When Sc2NbSi2 [P4/mbm] is calculated with DFT-PBEsol, the C33 is 157.0 GPa, the C44 is 99.90 GPa, the Poisson's ratio (Hill) is 0.211, the polycrystalline longitudinal sound velocity is 7.274 km/s, the polycrystalline transverse sound velocity is 4.400 km/s and the Debye temperature ΘD from the average sound velocity is 558.6 K. We ran DFT-PBEsol on SrCa2NSb [P4/mmm] and found that its C33 is 126.6 GPa, its C44 is 42.18 GPa, its Poisson's ratio (Hill) is 0.174, its polycrystalline longitudinal sound velocity is 5.373 km/s, its polycrystalline transverse sound velocity is 3.376 km/s and its Debye temperature ΘD from the average sound velocity is 384.4 K. When Ti6CuSn2 [P-62m] is calculated with DFT-PBEsol, the C33 is 134.2 GPa, the C44 is 81.96 GPa, the Poisson's ratio (Hill) is 0.309, the polycrystalline longitudinal sound velocity is 5.605 km/s, the polycrystalline transverse sound velocity is 2.946 km/s and the Debye temperature ΘD from the average sound velocity is 379.3 K. When Na2MnSnCl6 [R3] is calculated with HISS, the C33 is 40.40 GPa, the C44 is 13.59 GPa, the maximum spin magnetic moment on a single atom is 4.651 μB, the Poisson's ratio (Hill) is 0.334, the polycrystalline longitudinal sound velocity is 3.976 km/s and the polycrystalline transverse sound velocity is 1.985 km/s. We ran DFT-PBEsol on Cs2TaOF5 [I4mm] and found that its C33 is 19.67 GPa, its C44 is 4.85 GPa, its Poisson's ratio (Hill) is 0.341, its polycrystalline longitudinal sound velocity is 2.065 km/s, its polycrystalline transverse sound velocity is 1.014 km/s and its Debye temperature ΘD from the average sound velocity is 121.9 K. We ran hybrid DFT (HSE06) on LuTaP2 [P63/mmc] and found that its C33 is 241.5 GPa, its C44 is 113.1 GPa, its Poisson's ratio (Hill) is 0.245, its polycrystalline longitudinal sound velocity is 5.219 km/s, its polycrystalline transverse sound velocity is 3.034 km/s and its Debye temperature ΘD from the average sound velocity is 383.1 K. We ran rVV10 on Ti2SSeTe2 [P3m1] and found that its C33 is 39.32 GPa, its C44 is 9.13 GPa and its Poisson's ratio (Hill) is 0.274. When CsPbSbBr6 [P312] is calculated with DFT-PBEsol, the C33 is 8.23 GPa, the C44 is 4.50 GPa, the Poisson's ratio (Hill) is 0.371, the polycrystalline longitudinal sound velocity is 1.814 km/s, the polycrystalline transverse sound velocity is 0.822 km/s and the Debye temperature ΘD from the average sound velocity is 78.92 K. When NaCaBN2 [I-4m2] is calculated with N12, the C33 is 78.28 GPa, the C44 is 3.10 GPa and the Poisson's ratio (Hill) is 0.409. When SbAsP6 [R3] is calculated with DFT-PBEsol, the C33 is 40.55 GPa, the C44 is 39.42 GPa, the highest phonon frequency at q = 0 for the cell used in the calculation is 398.5 cm-1, the ΔE_mix vs. R3 AsP3 and R3 SbP3 is 9.903 meV atom⁻¹, the Poisson's ratio (Hill) is 0.311 and the polycrystalline longitudinal sound velocity is 4.026 km/s. We ran DFT-PBEsol on MgCd3Sn2O8 [R-3m] and found that its C33 is 227.0 GPa, its C44 is 38.31 GPa, its Poisson's ratio (Hill) is 0.365, its polycrystalline longitudinal sound velocity is 5.501 km/s, its polycrystalline transverse sound velocity is 2.533 km/s and its Debye temperature ΘD from the average sound velocity is 359.6 K. When LaRhAsF [P4/nmm] is calculated with DFT-PBEsol, the C33 is 158.1 GPa, the C44 is 72.77 GPa, the Poisson's ratio (Hill) is 0.273, the polycrystalline longitudinal sound velocity is 5.110 km/s, the polycrystalline transverse sound velocity is 2.855 km/s and the Debye temperature ΘD from the average sound velocity is 366.1 K.